Calculated properties

crystal	system	method	remark	result
gas-phase reaction Ga(NEt2)3 + H2O → Ga(NEt2)2(OH) + HNEt2	-	ωB97M-V//PBE0-D3(BJ)	not checked against measurements	ΔrH(298 K) -23.5 kJ mol⁻¹; Gibbs free energy of reaction at 298 K and 1 bar -37 kJ mol⁻¹; Gibbs free energy of reaction at 500 K and 1 bar -48 kJ mol⁻¹; Gibbs free energy of reaction at 700 K and 1 bar -59 kJ mol⁻¹
the gas-phase oxidative addition Ru(CH3)Cp(CO) + SiH2Cl2 → Ru(SiH2Cl)(CH3)CpCl(CO)	-	r2SCAN-D4//ωB97X-D3(BJ)	the same calculation in ωB97M-V missed its lab check on transition metals' reaction enthalpies; the bond is only partly broken in the product	reaction enthalpy ΔH_r (298 K) -103.0 kJ mol⁻¹
gas-phase reaction Al(OtBu)3 → Al(OH)(OtBu)2 + Me2C=CH2	-	PBE0-D3(BJ)	not checked against measurements	ΔrH(298 K) 66.9 kJ mol⁻¹; reaction entropy at 298 K and 1 bar 198 J/(mol K)
gas-phase reaction HN(CH3)2 → CH3NCH2 + H2	-	r2SCAN-D4//PBE0-D3(BJ)	not checked against measurements	heat of reaction, ΔH, at 298 K 101.9 kJ mol⁻¹
the gas-phase reaction Zr(MeCp)Et3 → Zr(MeCp)HEt2 + C2H4	-	r2SCAN-D4//PBE0-D3(BJ)	not checked against measurements	ΔrH(298 K) 103.9 kJ mol⁻¹
gas-phase reaction SiCl3N(C(CH3)(NCH(CH3)2))(CH(CH3)2) → CH3CH(CH3)NC(CH3)NC(CH3)CH3 + SiHCl3	-	rev-vdW-DF2//PBE0-D3(BJ)	not checked against measurements	heat of reaction, ΔH, at 298 K 150.1 kJ mol⁻¹
gas-phase reaction Ru(C6H6)(tmm) → Ru(tmm) + C6H6	tmm: trimethylenemethane	r2SCAN-D4//PBE0-D3(BJ)	not checked against measurements	heat of reaction, ΔH, at 298 K 297.1 kJ mol⁻¹
gas-phase ligand-exchange reaction HfCl4 + Al(CH3)3 → Hf(CH3)Cl3 + Al(CH3)2Cl	-	r2SCAN-D4//ωB97X-D3(BJ)	not checked against measurements	reaction enthalpy ΔH_r (298 K) 12.3 kJ mol⁻¹